Task: estimate the LDA result for VRu2Si [P4/mmm].
Answer: D(E) averaged from about 0.2 eV below to about 0.2 eV above E_F 0.677 states/eV per atom, average electron speed at the Fermi level 3.716 10⁵ m/s, shear modulus (VRH average) 134.7 GPa, Hill-averaged Young's modulus 350.5 GPa, stiffness matrix element C11 470.2 GPa and stiffness matrix element C12 191.0 GPa

Q: What does HSE give for AgRu₂W [#63] (in the unit cell of WRu₂Ir)?
A: The D(E) averaged from about 0.2 eV below to about 0.2 eV above E_F is 0.632 states/eV per atom.

Q: What does r²SCAN give for InLaSi₂ [#164] ((112̄0) biaxial strain, ε_∥ = -4.5%, ε_⊥ = 0)?
A: The D(E) averaged from about 0.2 eV below to about 0.2 eV above E_F is 0.272 states/eV per atom, the E_strained − E_unstrained is 53.99 meV/atom and the average of the two in-plane principal stresses (tension taken as positive) is -8.965 GPa.

Task: estimate the HSE result for MoSi2-type Ti2Pd [I4/mmm] (-1.5% biaxial strain in the (100) plane).
Answer: D(E) averaged from about 0.2 eV below to about 0.2 eV above E_F 0.457 states/eV per atom, average electron speed at the Fermi level 5.754 10⁵ m/s, E_strained − E_unstrained 6.306 meV/atom and average of the two in-plane principal stresses (tension taken as positive) -4.003 GPa

Task: estimate the HSE result for AlW₂ [#140].
Answer: D(E) averaged from about 0.2 eV below to about 0.2 eV above E_F 0.355 states/eV per atom, shear modulus (VRH average) 125.5 GPa, Hill-averaged Young's modulus 323.9 GPa, stiffness matrix element C11 398.3 GPa, stiffness matrix element C12 224.8 GPa and stiffness matrix element C13 160.9 GPa

Q: What does GGA-PBEsol give for ordered Sr₀.₅Ca₀.₅Rh₂Sn₂ [#65] (+1.5% [001] uniaxial strain)?
A: The D(E) averaged from about 0.2 eV below to about 0.2 eV above E_F is 0.424 states/eV per atom, the E_strained − E_unstrained is 1.891 meV/atom and the σ_uniaxial (tensile > 0) is 1.731 GPa.

Task: estimate the r2SCAN+rVV10 result for PdPt₂Cr [#123].
Answer: D(E) averaged from about 0.2 eV below to about 0.2 eV above E_F 1.244 states/eV per atom, average electron speed at the Fermi level 3.059 10⁵ m/s, spin polarization around the Fermi energy 43.38 % and highest spin moment of any atom 3.185 Bohr magnetons

Task: estimate the HSE result for AlWMoTi [#99].
Answer: D(E) averaged from about 0.2 eV below to about 0.2 eV above E_F 0.353 states/eV per atom and average electron speed at the Fermi level 3.922 10⁵ m/s

Task: estimate the r²SCAN result for Ir₂Nb [#139].
Answer: D(E) averaged from about 0.2 eV below to about 0.2 eV above E_F 1.348 states/eV per atom and average electron speed at the Fermi level 2.877 10⁵ m/s

Task: estimate the LDA result for PdSbAs [Pmn21] (+0.8% biaxial strain in the (001) plane).
Answer: D(E) averaged from about 0.2 eV below to about 0.2 eV above E_F 0.391 states/eV per atom, E_strained − E_unstrained 1.612 meV/atom and average of the two in-plane principal stresses (tension taken as positive) 1.617 GPa

Q: What does HSE06+D3(BJ) give for Nb₂HfS₆ [#162]?
A: The D(E) averaged from about 0.2 eV below to about 0.2 eV above E_F is 0.382 states/eV per atom, the shear modulus (VRH average) is 43.17 GPa, the Hill-averaged Young's modulus is 102.9 GPa, the stiffness matrix element C11 is 182.0 GPa, the stiffness matrix element C12 is 39.82 GPa and the stiffness matrix element C13 is 10.79 GPa.

Q: What does HSE give for AlIr₂TiY [#119]?
A: The D(E) averaged from about 0.2 eV below to about 0.2 eV above E_F is 0.539 states/eV per atom.